* Ni2Pt6Al (space group P-31m), (0001) surface: DFT (PBE) work function 5.19 eV
* B1 LaP: DFT (PBE) density 5.09 g/cm³, energy above competing phases -305 meV/atom, cohesive energy 5.45 eV/atom, states at Fermi level 0.05 per eV per atom; vs expt.: density 5.18 g/cm³ (cubic, theoretical density), cohesive energy 1050 kJ/mol (heats of formation)